DFT results

1. Zr₂SSe₂Te (Cm): HSE06+D3(BJ) mean density of states in a window of roughly ±0.2 eV centred on EF 0.035 states/eV per atom, G_VRH 29.82 GPa, VRH Young's modulus 71.23 GPa, Poisson's ratio (Voigt–Reuss–Hill average) 0.194
2. TiIrRhPt (Pmmm), +3% uniaxial strain along [100], other dimensions held: r2SCAN meta-GGA mean density of states in a window of roughly ±0.2 eV centred on EF 0.503 states/eV per atom, mean carrier speed at the Fermi energy 5.157 10⁵ m/s, energy difference ΔE with respect to the unstrained lattice 16.94 meV per atom, uniaxial stress (+ tensile, − compressive) 12.12 GPa